Relaxed structures from a DFT study of the gas-phase oxidative addition Cu(hfac) + NH3 → CuH(hfac)(NH2); hfac: hexafluoroacetylacetonate

They can include metastable forms and fragments. Learned potentials proposed many of the starting structures.

A free molecule (5 C, 1 Cu, 6 F, 4 H, 1 N and 2 O atoms, triplet), relaxed in ωB97X-D3(BJ):
19
pbc="F F F"
Cu -2.095 -0.262 0.025
H -3.239 -1.293 0.021
N -3.34 1.266 0.081
H -3.013 2.235 0.101
H -4.359 1.227 0.093
O -0.662 -1.641 -0.024
C 0.575 -1.448 -0.035
C 1.269 -0.225 -0.021
H 2.355 -0.227 -0.037
C 0.581 0.991 0.01
O -0.662 1.175 0.031
C 1.392 2.308 0.016
F 1.076 3.046 -1.062
F 1.095 3.028 1.111
F 2.719 2.108 0.003
C 1.394 -2.762 -0.07
F 1.109 -3.51 1.007
F 1.084 -3.47 -1.167
F 2.721 -2.547 -0.082

The reactants' complex (5 C, 1 Cu, 6 F, 4 H, 1 N and 2 O atoms, singlet), relaxed in ωB97X-D3(BJ):
19
pbc="F F F"
Cu -1.313 0.103 -1.523
O -0.569 1.59 -0.59
C 0.248 1.51 0.366
C 0.81 0.385 0.976
H 1.503 0.543 1.798
C 0.53 -0.944 0.581
O -0.224 -1.346 -0.322
C 1.243 -2.088 1.351
F 0.334 -2.92 1.888
F 2.006 -2.805 0.506
F 2.037 -1.656 2.346
C 0.662 2.905 0.895
F 1.288 3.597 -0.074
F -0.425 3.604 1.265
F 1.489 2.851 1.954
N -2.28 -1.139 -2.701
H -2.06 -1.027 -3.686
H -1.989 -2.074 -2.422
H -3.29 -1.088 -2.608
